[r2SCAN+D3(BJ)] Ga2SeS in P2/m, sheet, 1 layer: electron effective mass m* = 0.22 m_0
[mBEEF] SnPt2Se6 in No. 162 (remark: doubtful): electron effective mass m* = 0.87 m_0
[DFT (LDA)] Al2TeSe4 in No. 87 (remark: doubtful): electron effective mass m* = 0.28 m_0
[r2SCAN+rVV10] CsTaAsPO8 in Cm (remark: doubtful): electron effective mass m* = 1.64 m_0
[DFT (PBEsol)] Al4GaNP4 in No. 44: electron effective mass m* = 0.19 m_0
[hybrid DFT (HSE06)] NaIrS2 in No. 164: electron effective mass m* = 0.39 m_0
[DFT (PBEsol)] Rb2KAt3 in No. 164: electron effective mass m* = 0.26 m_0
[DFT (LDA)] AuSnInSe3 in No. 63: electron effective mass m* = 0.21 m_0
[DFT (r2SCAN)] perovskite YGaO3 in No. 62: electron effective mass m* = 0.47 m_0
[DFT (r2SCAN)] Cs2LiCrBr6 in No. 164 (remark: doubtful): electron effective mass m* = 1.87 m_0
[rev-vdW-DF2] Hf2SnS2Se4 in Cm (remark: doubtful: the gap is so narrow that the bands may be inverted): electron effective mass m* = 0.44 m_0
[TASK] CaTlBr3 in No. 11 (remark: doubtful): electron effective mass m* = 0.84 m_0